First-principles data

r²SCAN+rVV10 predicts that the reaction MoO2(acac)2 → MoO(acac)2* + O* (MoO2(acac)2 = bis(acetylacetonato)dioxomolybdenum) on bare Pt(111) (1.67 nm² cell) (remark: an unconfirmed saddle; its electronic state is in doubt) has a lower bound on the imaginary frequency of the transition state of 47 cm^-1. r²SCAN+rVV10 gives the reaction CoCp(CO)2 → C7H4CoO2* + H* (by C-H scission; CoCp(CO)2 = dicarbonyl(cyclopentadienyl)cobalt) on bare Co(0001) (0.84 nm² cell) a lower bound on the imaginary frequency of the transition state of 958 cm^-1. r²SCAN+rVV10 gives the reaction C4H12NOSi* + H* → C4H13NOSi at a full inhibitor layer of bis(dimethylamino)dimethylsilane (bound by SiMe2(NMe2)2 + H* → SiC4H12N* + C2H7N; 2.0 per nm²) on Mo native oxide, modeled as a-MoO$_{3}$ with 4.1 OH/nm² (surface cell area 1.46 nm²) (remark: one patch of a glass that a learned potential made) a lower bound on the imaginary frequency of the transition state of 1303 cm^-1 and a ZPE correction to the barrier of -0.11 eV. r²SCAN+rVV10 gives the reaction Hf(NMe2)4 → HfC6H18N3* + C2H5N* + H* (in which further bonds part too; Hf(NMe2)4 = tetrakis(dimethylamido)hafnium) on clean Ta(110) (surface cell area 1.23 nm²) a lower bound on the imaginary frequency of the transition state of 59 cm^-1.